* Cs₂BaSrTe₂F₂ (P4mm): hybrid DFT (HSE06) (remark: doubtful: the cell and its end members may not have kept one structure) mixing energy relative to CsBaTeF and CsSrTeF in the P4/nmm structure 4.569 meV atom⁻¹